Simulation summary

rev-vdW-DF2//r2SCAN+rVV10 run on a-SiO2 with an OH site density of 4.1 sites/nm², reaction O-[C5H13O2Si]* + Hf(MeCp)2Me(OMe) → O-Hf(MeCp)2(OMe)* + [C5H13O2Si]Me (Hf(MeCp)2Me(OMe) = methoxo(methyl)bis(methylcyclopentadienyl)hafnium) at a full inhibitor layer of trimethoxy(propyl)silane (bound by Si(nPr)(OMe)3 + H* → SiC5H13O2* + CH4O; 2.8 per nm²), less one molecule per cell,, slab cell with a surface area of 1.45 nm² (remark: not checked against measurements; one patch of a glass that a learned potential made; the separated products may be too high; the slab has a lower form) finished: reaction energy (from the separated reactants to the separated products) = -0.47 eV
LAK run on tetragonal SrPt2Cd4 in P4_2/mnm, No. 136, r2SCAN lattice parameters and atomic positions finished: product ρλ of resistivity and mean free path (constant mean free path, along a) = 17.6 ×10⁻¹⁶ Ω m², product ρλ of resistivity and mean free path (constant mean free path, along c) = 11.9 ×10⁻¹⁶ Ω m², product ρλ of resistivity and mean free path (constant mean free path, from the conductivity's mean over directions) = 15.2 ×10⁻¹⁶ Ω m²
r2SCAN+rVV10 run on shorted SrRuO3(001)/BaTiO3(001)/SrRuO3(001) MFM stack (tetragonal P4mm ferroelectric, RuO2 electrode termination), 17 cation layers, BaO-terminated, -2% biaxial strain, cubic perovskite SrRuO3 strained to match the film, abrupt interfaces, single domain (remark: not checked against measurements; sensitive to spin; carriers spilled into the film in r2SCAN+rVV10, so barriers and fields reflect a pinned band edge, not the interface) finished: electric displacement field in the film's middle = 33.2 μC/cm²
rev-vdW-DF2//r2SCAN+rVV10 run on clean Si(001)-2×1, with one Sb atom just under the site, reaction SiH3CH3(g) → SiH2CH3* + H* (dissociative adsorption) at the two atoms of one dimer (bare Si and bare Si), 2.36 nm² cell (remark: r2SCAN+rVV10 missed its lab check on barriers) finished: activation barrier (from the adsorbed state) = 0.41 eV, transition-state energy (relative to the separated reactants) = -0.06 eV, reverse barrier = 1.84 eV
HSE06 ΔSCF on r2SCAN+rVV10 geometries run on hydroxylated monoclinic ZrO2(-111) surface (4.5 bridging OH/nm²), surface Zr atom (bonded to 6 O, and to N of the adsorbate; 1.5 Å below the adsorbate-free surface's top heavy atom) beside the adsorbed product of the step O-Zr(NMe2)3* + H2O → O-Zr(NMe2)2(OH)* + HNMe2 (earlier: Zr(NMe2)4 binds at O-H and loses NMe2 as HNMe2), at a coverage of 0.75/nm² (remark: its lab check passed, but had no case like this; its calibration, in a metal, may not carry over; the product may have lower forms; less sure for a transition metal in a compound) finished: core-level Zr 3d5/2 binding energy (from the vacuum level of the adsorbate-free surface, calibrated to one measured line) = 186.05 eV
transition-state theory on r2SCAN+rVV10 run on Ir monomer at a B step, the kind with triangular microfacets, on Ir(111) (remark: this method missed its lab check on barriers; the prefactor is assumed, and may be tenfold off) finished: rate per path of descending the step by exchange (25 °C) = 1100 s⁻¹, rate per path of descending the step by exchange (100 °C) = 82000 s⁻¹, rate per path of descending the step by exchange (250 °C) = 1.1e+07 s⁻¹, rate per path of descending the step by exchange (400 °C) = 1.7e+08 s⁻¹
HSE06 (partly with r2SCAN force constants) + T-matrix and Boltzmann transport run on zinc-blende Ge0.5Si0.5, C_Ge, modeled as ordered, uncharged defects at 1E20/cm³ (remark: the same calculation in r2SCAN missed its lab check; the real, disordered material conducts heat much less well) finished: mean phonon-defect scattering rate (0.5 THz) = 0.0078 ns⁻¹, mean phonon-defect scattering rate (1 THz) = 0.13 ns⁻¹, mean phonon-defect scattering rate (1.5 THz) = 0.70 ns⁻¹, mean phonon-defect scattering rate (2 THz) = 2.8 ns⁻¹, mean phonon-defect scattering rate (3 THz) = 31 ns⁻¹, mean phonon-defect scattering rate (4 THz) = 98 ns⁻¹
transition-state theory on r2SCAN+rVV10 run on amorphous Si3N4 with 4.3 NH2 and 4.3 NH per 100 Å² of surface, reaction [CH3O3S]* + MoO2Cl2 → Cl* + [CH3O3S]MoO2Cl at a full inhibitor layer of methanesulfonic acid (bound by MeSO3H + NH2* → CH3SO3* + NH3; 3.4 per nm²), 1.16 nm² supercell, gas pressure 10 Pa (remark: not checked against measurements; from a constrained structure, not a true saddle; its edge-sharing tetrahedra may be unusually reactive; one patch of a glass that a learned potential made; the slab has a lower form; with estimated vibrations) finished: log10 of the net rate per site in s⁻¹, ignoring competing reactions (250 °C) = -16.6, log10 of the net rate per site in s⁻¹, ignoring competing reactions (400 °C) = -13.0, log10 of the net rate per site in s⁻¹, ignoring competing reactions (550 °C) = -10.8
r²SCAN run on reduced-density amorphous InGaZnO4 (ρ = 5.53 g cm⁻³), Ga atom (bonded to 4 O; 2.92 Å from the defect) at an O vacancy holding one H (charge +1; as H on metal; the missing O was bonded to 2 In and 1 Ga; nearest metals In at 2.0 Å, In at 2.2 Å, Ga at 2.9 Å, Ga at 3.1 Å and Zn at 3.2 Å) (remark: such values missed their lab check; a learned potential made the glass; the sign means little, as η is near 1) finished: quadrupole coupling C_Q of ⁷¹Ga = -12.9 MHz, field-gradient asymmetry η = 0.97
ωB97M-V/SMD//B3LYP-D4 run on Si–O hydrolysis assisted by H3PO4(aq) in borosilicate glass modeled as the SiF3–OB(OH)2 cluster, 3 additional explicit water molecules, 1 M etchant, associative mechanism (remark: this method missed its lab check) finished: Gibbs energy barrier at 25 °C (largest rise from the reactants or any minimum reached first) = 43.1 kJ/mol, log10 of the Eyring rate per bond in s⁻¹ (25 °C, 1 mol/L of etchant) = 5.2, log10 of the second-order Eyring rate constant per bond in L mol⁻¹ s⁻¹ (25 °C, dilute limit) = 5.2
r2SCAN with HSE06 band edges run on sinoite (Si2ON2), Mn_i (remark: a lower state may be missing; less sure for a partly filled d or f shell; an unsure finite-size correction; a charge may not be stable; the host's gap may be too narrow) finished: transition level above valence band (-2/-3) = 6.04 eV, transition level below conduction band (-2/-3) = 0.58 eV
LAK on r2SCAN geometries run on amorphous In-Ga-Zn oxide (In:Ga:Zn = 3:1:2), O atom (bonded to 3 In and 1 Zn; to 3 In without the defect; 2.83 Å from the defect) at interstitial H (charge -1; as H on metal; nearest metals Zn at 1.8 Å, In at 1.8 Å, Ga at 2.3 Å, Zn at 2.6 Å and In at 3.5 Å) (remark: such values missed their lab check; a learned potential made the glass; usually not the lowest form at this charge; the sign means little, as η is near 1) finished: quadrupole coupling C_Q of ¹⁷O = -3.29 MHz
r2SCAN+rVV10 run on cation-codoped polar orthorhombic HfO2 containing Gd (12.5% of cation sites) and Nb (12.5% of cation sites), 0 GPa, Hf24Gd4Nb4O64 quasirandom supercell, single configuration (remark: not checked against measurements) finished: Hill bulk modulus = 199 GPa, Hill shear modulus = 106 GPa
r2SCAN+rVV10 run on low-k organosilicate glass (SiCOH) with a 1:3 CH3:Si ratio (Si30C10O55H30 supercell), reaction Si-O + H2 → Si-H + H-O of one molecule with one Si-O bond, transition state for one 1.62 Å Si–O bond chosen for a low TS energy, attacked Si bonded to 4 O, leaving O bonded to 2 Si with a bond angle of 122° (remark: the glass is a bond-switching model) finished: Bader charge of the attacked Si = 3.21 e, Bader charge of the leaving O = -1.53 e, Bader charge of the molecule's attacking H = -0.53 e, Bader charge of the transferred H = 0.48 e
scalar-relativistic MP2 run on an isolated pair of neutral Nb and Au atoms, lowest electronic state found, relative to the separate atoms (remark: not checked against measurements) finished: interaction energy (0.35 Å apart) = 10852.9 eV, interaction energy (0.8 Å apart) = 694.5 eV, interaction energy (0.9 Å apart) = 416.9 eV, interaction energy (1 Å apart) = 254.8 eV, interaction energy (1.1 Å apart) = 158.3 eV, interaction energy (1.2 Å apart) = 99.41 eV
LDA run on perovskite SrTiO3 with 3 Ba for Sr in 4 formula units, lowest arrangement found, (110) film at 0% biaxial strain, space group Pm, pseudocubic axes a ≤ b (remark: not checked against measurements; for one orientation of the dopants) finished: lattice constant a = 3.926 Å, lattice constant b = 3.926 Å, lattice constant c = 3.925 Å, volume per formula unit = 60.48 Å³, mean bond angle at the anions that join octahedra = 174.9 degrees, largest deviation of a cell angle from 90° = 0.1 degrees
PBE0-D3(BJ)//ωB97X-D3(BJ) run on the gas-phase dissociative ionization e⁻ + GeF4(OH2) → GeF4 + H2O⁺ + 2 e⁻ (remark: not checked against measurements) finished: thermochemical threshold energy at 0 K = 12.68 eV
HSE06 (partly with r2SCAN force constants) + T-matrix and Boltzmann transport run on wurtzite ZnO in P63mc, Zr on Zn's site, charge +2, no free-carrier scattering, 1e20 defects/cm³ (remark: the same calculation in r2SCAN missed its lab check on dopants that give free carriers; the defect's scattering is probably a little low; the change in the bonds probably reaches beyond the atoms calculated; the longest shear waves are probably too slow) finished: mean phonon-defect scattering rate (0.5 THz) = 0.50 ns⁻¹, mean phonon-defect scattering rate (1 THz) = 6.4 ns⁻¹
r2SCAN-D4//ωB97X-D3(BJ) run on vapor-phase elimination of atomic I from ZrI2 to give ZrI (remark: not checked against measurements; a ground state's spin is unsure) finished: bond dissociation energy at 0 K = 3.80 eV
HSE06 ΔSCF run on amorphous Al2O3 on amorphous InGaZnO4, Al atom (bonded to 4 O at 1.75 to 1.84 Å; 2.3 Å from the defect's centre; 0.7 Å into the amorphous Al2O3 from the interface) at an O vacancy (charge 0; 0.4 Å into the amorphous Al2O3 from the interface) in a stack (remark: atoms' shifts narrowly missed their lab check; one small model of the interface; includes a wider rearrangement of the stack; the frozen core made Al's shifts 12% off in test molecules) finished: core-level Al 2p binding-energy shift (relative to the mean line inside the amorphous Al2O3 without the defect) = 0.06 eV
CCSD(T)//PBE0-D3(BJ) run on gas-phase reaction CH3Br → CH3 + Br finished: reaction enthalpy at 298 K = 287.4 kJ/mol
HSE run on GaN, migration of the Hf_Ga–V_Ga pair, path: the lowest for long-range travel within one plane, charge -2 (remark: a rival form or path lies close; not checked against measurements) finished: lowest principal value of the saddle's elastic dipole less the ground state's orientation average (positive if it expands the crystal) = -11.9 eV, middle principal value of the saddle's elastic dipole less the ground state's orientation average (positive if it expands the crystal) = 3.6 eV, highest principal value of the saddle's elastic dipole less the ground state's orientation average (positive if it expands the crystal) = 11.4 eV
r2SCAN + Boltzmann transport with a constant mean free path run on tetragonal Pd5GaAs in P4/mmm, No. 123, r2SCAN lattice parameters and atomic positions (remark: this method missed its lab check; the bands' parts of the mean Hall coefficient nearly cancel, so unequal scattering could change even its sign) finished: apparent carrier density from the size of the mean Hall coefficient at 295 K = 3.52 ×10²² cm⁻³, Hall mobility at 295 K per nm of mean free path = 0.475 cm²/(V s)
HISS run on one N atom replacing one O atom in amorphous In-Ga oxide (In:Ga atomic ratio 1:2), parent site O, CN = 3: Ga (1.78 Å), In (2.05 Å), In (2.12 Å) (remark: a learned potential made the glass; not checked against measurements, and a related check on crystals missed; a single hole may be bound too weakly; one site in one model) finished: transition level below conduction band (0/-1) = 0.54 eV, transition level above valence band (0/-1) = 3.24 eV